A Pt_Zn center in ordered Mg0.25Zn0.75Se (P-43m) (alloy with ordered site occupancies) was studied in r2SCAN with HSE06 band edges (remark: such peaks were too low in GaN), where its vertical emission energy for radiative hole capture by the -1 state equals 0.96 eV.
A Sn_Ba center in rhombohedral TiBaO3 was studied in r2SCAN with HSE06 band edges (remark: such peaks were too low in GaN), where its peak emission energy Eem for electron capture at charge +2 (if radiative) equals 0.81 eV.
A Pt_i center in Al2MgO4 spinel was studied in r2SCAN with HSE06 band edges (remark: a lower state may be missing; such peaks were too low in GaN), where its peak emission energy Eem for electron capture at charge +1 (if radiative) equals 2.55 eV.
Within r2SCAN with HSE06 band edges, a Br_O center in YAG (Al5Y3O12) (remark: such peaks were too low in GaN; this method missed its lab check on levels) is found to have a peak emission energy Eem for electron capture at charge +2 (if radiative) of 3.98 eV.